Simulation summary

Compound, Space group, System, Functional, Result
BiSiSe3, R-3, -, r2SCAN+rVV10, layer exfoliation energy 15.9 meV Å⁻²
V4N5, I4/m, (100) surface, DFT-r2SCAN, specific surface energy 1.2 J/m2